At the HSE06-D3(BJ)//r2SCAN+rVV10 level, the reaction [C4H9S]* + Ru(EtCp)2 → EtCp* + [C4H9S]Ru(EtCp) (Ru(EtCp)2 = bis(ethylcyclopentadienyl)ruthenium) at a full inhibitor layer of butanethiol (bound by BuSH + OH* → C4H9S* + H2O; 3.3 per nm²), less one molecule per cell, on a-HfO2 with an OH site density of 6.7 sites/nm² (1.19 nm² cell) (remark: not checked against measurements; a lower path may exist; from a constrained structure, not a true saddle; one patch of a glass that a learned potential made; the constraint may raise the top; the true top may be higher) shows a transition-state energy relative to the separated reactants of 2.96 eV and a transition-state energy relative to the adsorbed state of 4.10 eV.
According to optB88-vdW//r2SCAN+rVV10, the reaction O-H* + HfCl4 → O-HfCl3* + HCl at a full inhibitor layer of pivalic acid (bound by tBuCOOH + OH* → C5H9O2* + H2O; 2.8 per nm²), less one molecule per cell, on amorphous SiO2 with 4.1 OH per nm² (1.45 nm² cell) (remark: not checked against measurements; one patch of a glass that a learned potential made; the slab has a lower form) has a transition-state energy relative to the separated reactants of -0.66 eV, a transition-state energy relative to the adsorbed state of 0.58 eV, a change in transition-state energy on inhibition, inhibited minus uninhibited, most favourable site on each surface of 0.03 eV, an E(adsorbed products) − E(separated reactants) of -1.03 eV and an energy of the separated products relative to the separated reactants of -0.56 eV.
At the r2SCAN+rVV10 level, the reaction Ru(EtCp)2 → C14H17Ru* + H* (by C-H scission; Ru(EtCp)2 = bis(ethylcyclopentadienyl)ruthenium) at a full inhibitor layer of N,N-dimethylaniline (bound by PhNMe2 → C8H10N* + ½ H2; 1.9 per nm²), less one molecule per cell, on clean Ru(0001) (1.57 nm² cell) (remark: not checked against measurements; from a constrained structure, not a true saddle) shows a transition-state energy relative to the separated reactants of -1.17 eV and a change in transition-state energy on inhibition, inhibited minus uninhibited, most favourable site on each surface of 1.12 eV.
According to r2SCAN+rVV10, the reaction Ta(NMe2)5 → Ta(NMe2)4* + NMe2* (Ta(NMe2)5 = pentakis(dimethylamido)tantalum) at a full inhibitor layer of aniline (bound by aniline → C6H6N* + ½ H2; 2.0 per nm²) on clean W(110) (1.48 nm² cell) (remark: not checked against measurements) has a transition-state energy relative to the separated reactants of 0.52 eV, a transition-state energy relative to the adsorbed state of 1.66 eV and a change in transition-state energy on inhibition, inhibited minus uninhibited, most favourable site on each surface of 3.06 eV.
According to ωB97M-V//r2SCAN+rVV10, the reaction N-H* + Ru(tmm)(CO)3 → N-Ru(CO)3(tmm·H)* (Ru(tmm)(CO)3 = tricarbonyl(trimethylenemethane)ruthenium) at a full inhibitor layer of dichlorodimethylsilane (bound by SiMe2Cl2 + H* → SiC2H6Cl* + HCl; 2.6 per nm²) on amorphous Si3N4 with 4.3×10¹⁴ cm⁻² NH2 and 4.3×10¹⁴ cm⁻² NH (1.16 nm² cell) (remark: not checked against measurements; from a constrained structure, not a true saddle; its edge-sharing tetrahedra may be unusually reactive; one patch of a glass that a learned potential made; the slab has a lower form) has a transition-state energy relative to the separated reactants of 1.94 eV, a transition-state energy relative to the adsorbed state of 2.55 eV and a change in transition-state energy on inhibition, inhibited minus uninhibited, most favourable site on each surface of 1.39 eV.
At the HSE06-D3(BJ)//r2SCAN+rVV10 level, the reaction [C6H6N]* + Mo(PhEt)2 → [C6H6N]Mo(PhEt)* + PhEt (Mo(PhEt)2 = bis(ethylbenzene)molybdenum) at a full inhibitor layer of aniline (bound by aniline + OH* → C6H6N* + H2O; 4.5 per nm²), less one molecule per cell, on a-Al2O3 with an OH site density of 7.2 sites/nm² (1.11 nm² cell) (remark: not checked against measurements; from a constrained structure, not a true saddle; one patch of a glass that a learned potential made; the constraint may raise the top; the slab has a lower form) shows a transition-state energy relative to the separated reactants of 3.10 eV and a transition-state energy relative to the adsorbed state of 4.07 eV.
According to optB88-vdW//r2SCAN+rVV10, the reaction Ru(tmm)(CO)3 → Ru(tmm)(CO)2* + CO* (Ru(tmm)(CO)3 = tricarbonyl(trimethylenemethane)ruthenium) at a full inhibitor layer of trimethoxy(propyl)silane (bound by Si(nPr)(OMe)3 → SiC5H13O2* + CH3O*; 1.7 per nm²), less one molecule per cell, on bare TiN(100) (1.78 nm² cell) (remark: not checked against measurements) has a transition-state energy relative to the separated reactants of -0.65 eV, a transition-state energy relative to the adsorbed state of 0.87 eV, a change in transition-state energy on inhibition, inhibited minus uninhibited, most favourable site on each surface of -0.08 eV and an E(adsorbed products) − E(separated reactants) of -0.86 eV.